With hybrid DFT (HSE06), we obtain for a neutral Y vacancy (11-fold site) in Y6GaBi2 (space group P-62m) (27-atom cell, from the pure elements) (remark: doubtful: it includes the strain energy of another functional's geometry) a ΔEf of 1.77 eV. Calculations on the H_i^{0} defect in Mn2RhSe4 (space group P1, no. 1) (35-site supercell, all Δμ = 0 relative to the elemental phases) with DFT (LDA) (remark: doubtful: it includes the strain energy of another functional's geometry) yield a ΔEf of 0.36 eV. With r2SCAN+D3(BJ), we obtain for the Cu_i^{0} defect in AuSb2F12 (space group P-1, no. 2) (30-site supercell, all Δμ = 0 relative to the elemental phases) (remark: doubtful: a missing or small moment may come from starting with too little spin, or none) a ΔEf of -1.15 eV. Calculations on the Li_i^{0} defect in AgAlSiTe4 (space group I-4, no. 82) (35-site supercell, all Δμ = 0 relative to the elemental phases) with DFT-PBEsol yield a ΔEf of -0.18 eV. With DFT (r2SCAN), we obtain for the Mg_Zn^{0} defect in MgScAu4Zn2 (space group R-3m, no. 166) (32-site supercell, all Δμ = 0 relative to the elemental phases) a ΔEf of -0.63 eV. Calculations on the Pt_Mg^{0} defect (next to 8 Mg and 2 Pt) in SrMg11Pt (space group P-1, no. 2) (26-site supercell, all Δμ = 0 relative to the elemental phases) with vdW-DF-cx (remark: doubtful: it includes the strain energy of another functional's geometry) yield a ΔEf of -1.47 eV. Calculations on the Al_Ga^{0} defect in GaAl3N2As2 (space group Pm, no. 6) (32-site supercell, all Δμ = 0 relative to the elemental phases) with PET-OMat-S (machine-learned potential) yield a ΔEf of -0.99 eV. Calculations on the V_Y^{0} defect in LaYBiTe (space group R3m, no. 160) (52-site supercell, all Δμ = 0 relative to the elemental phases) with DFT (r2SCAN) yield a ΔEf of 1.79 eV. Calculations on the V_Cu^{0} defect (9-fold site) in La3Cu4Zn7 (space group C2/m, no. 12) (28-site supercell, all Δμ = 0 relative to the elemental phases) with DFT-PBEsol (remark: doubtful: it relaxed to a cell whose proportions differ from the given one's by over 8%) yield a ΔEf of 0.72 eV. With SevenNet-l3i5 (machine-learned potential), we obtain for the O_i^{0} defect in Gd6BiO12 (space group R-3, no. 148) (38-site supercell, all Δμ = 0 relative to the elemental phases) a ΔEf of 0.94 eV. Calculations on the Nb_i^{0} defect in Ba3MgTaNbO9 (space group P3m1, no. 156) (30-site supercell, all Δμ = 0 relative to the elemental phases) with MACE-MPA-0 (machine-learned potential) (remark: doubtful) yield a ΔEf of 6.42 eV. Calculations on a neutral Ba vacancy in Ba2AuN2 (space group P-1) (30-atom cell, from the pure elements) with DFT-PBEsol yield a ΔEf of 2.69 eV. Calculations on a neutral P vacancy in a sheet of AsP (32-atom cell, P-rich) with hybrid DFT (HSE06) (remark: doubtful: it includes the strain energy of another functional's geometry) yield a ΔEf of 2.35 eV. Calculations on the V_Sn^{0} defect (next to 2 Si and 2 Sn) in ordered Sn0.5Ge0.125Si0.375 (space group P1, no. 1) (32-site supercell, all Δμ = 0 relative to the elemental phases) with vdW-DF-cx (remark: doubtful: it includes the strain energy of another functional's geometry) yield a ΔEf of 1.07 eV. With GAM, we obtain for the V_Sn^{0} defect (9-fold site) in LaRhSn3 (space group I4mm, no. 107) (25-site supercell, all Δμ = 0 relative to the elemental phases) (remark: doubtful: it includes the strain energy of another functional's geometry) a ΔEf of 1.19 eV. With optPBE-vdW, we obtain for the Y_Zn^{0} defect in YRuZn2 (space group I4/mmm, no. 139) (32-site supercell, all Δμ = 0 relative to the elemental phases) (remark: doubtful: it includes the strain energy of another functional's geometry) a ΔEf of 1.50 eV. Calculations on the V_As^{0} defect in Cs2AuAs (space group Cmcm, no. 63) (32-site supercell, all Δμ = 0 relative to the elemental phases) with hybrid DFT (HSE06) (remark: doubtful: it includes the strain energy of another functional's geometry) yield a ΔEf of 3.07 eV. Calculations on the V_Zr^{0} defect (15-fold site) in Zr5GaSn2 (space group C2/c, no. 15) (32-site supercell, all Δμ = 0 relative to the elemental phases) with DFT (r2SCAN) yield a ΔEf of 2.75 eV. Calculations on the Vac_C^{0} defect (site 5 of 6) in Nb3WV2C6 (space group Pm, no. 6) (24-site supercell, all Δμ = 0 relative to the elemental phases) with hybrid DFT (HSE06) (remark: doubtful: it includes the strain energy of another functional's geometry) yield a ΔEf of -0.60 eV. With PET-MAD-S 1.6 (machine-learned potential), we obtain for the Au_Sc^{0} defect (14-fold site) in Sc4AuAg2In (space group R-3m, no. 166) (32-site supercell, all Δμ = 0 relative to the elemental phases) a ΔEf of 0.41 eV. With DFT (r2SCAN), we obtain for the V_O^{0} defect (site 3 of 4) in MgAl4O7 (space group C2/c, no. 15) (48-site supercell, all Δμ = 0 relative to the elemental phases) a ΔEf of 6.86 eV. Calculations on the Ga_Ni^{0} defect (site 1 of 3) in Y2Ni4Ga3Si (space group P-4m2, no. 115) (30-site supercell, all Δμ = 0 relative to the elemental phases) with DFT-PBEsol yield a ΔEf of -0.09 eV. Calculations on the V_O^{0} defect (site 4 of 4) in TeSO4 (space group Cc, no. 9) (24-site supercell, all Δμ = 0 relative to the elemental phases) with DFT (r2SCAN) yield a ΔEf of 2.69 eV. With r2SCAN+D4, we obtain for the Bi_i^{0} defect in Bi2SbSe3 (space group P-3m1, no. 164) (36-site supercell, all Δμ = 0 relative to the elemental phases) a ΔEf of 2.03 eV. Calculations on the Al_Rh^{0} defect in BaRhAl6 (space group P4/mmm, no. 123) (32-site supercell, all Δμ = 0 relative to the elemental phases) with DFT-PBEsol (remark: doubtful) yield a ΔEf of 2.21 eV. Calculations on the N_i^{0} defect in TiNbZn2 (space group P4/mmm, no. 123) (32-site supercell, all Δμ = 0 relative to the elemental phases) with hybrid DFT (HSE06) (remark: doubtful: it includes the strain energy of another functional's geometry) yield a ΔEf of -1.80 eV. Calculations on the V_Ni^{0} defect (site 2 of 3) in Ni5Ga6 (space group C2/m, no. 12) (supercell of 33 atoms, under nickel-rich conditions) with GAM (remark: doubtful: it includes the strain energy of another functional's geometry) yield a ΔEf of 1.46 eV. With hybrid DFT (HSE06), we obtain for the V_In^{0} defect (site 2 of 3) in Ca2In8Ga (space group P4/mmm, no. 123) (33-site supercell, all Δμ = 0 relative to the elemental phases) (remark: doubtful: it includes the strain energy of another functional's geometry) a ΔEf of 0.79 eV. With vdW-DF-C09, we obtain for the Au_i^{0} defect in AuCu5Sn3Bi3 (space group P3m1, no. 156) (36-site supercell, all Δμ = 0 relative to the elemental phases) (remark: doubtful: it includes the strain energy of another functional's geometry) a ΔEf of -0.10 eV. With MS1, we obtain for a neutral Hf vacancy (site 2 of 2) in Hf4InTe8 (space group R-3m) (26-atom cell, from the pure elements) (remark: doubtful: it includes the strain energy of another functional's geometry) a ΔEf of 3.89 eV. Calculations on the W_Nb^{0} defect in NbW3 (space group P4_2/mmc, no. 131) (supercell of 32 atoms, under niobium-rich conditions) with DFT (r2SCAN) yield a ΔEf of 0.02 eV. Calculations on the V_Sc^{0} defect (next to 1 As, 2 Se and 3 Te) in Sc6As2Te3Se (space group C2/m, no. 12) (36-site supercell, all Δμ = 0 relative to the elemental phases) with r2SCAN+SOC (remark: doubtful: it includes the strain energy of another functional's geometry) yield a ΔEf of 1.03 eV.